Computed values

Crystal	System	Functional	Remark	Infrared intensity (per cell, field normal to the surface) [km/mol]
α-cristobalite SiO2(101) with 4.9 single silanols per nm²	band of the O-H stretch of hydrogen-bonded OH bonded to Si (the higher in wavenumber of 2 such; one mode per cell) at the reacting site after the step Ru(chd)(CO)3 → Ru(chd)(CO)2* + CO (chd = 1,3-cyclohexadiene), 1.6 nm² cell	r²SCAN+rVV10	not checked against measurements; the product may have lower forms	64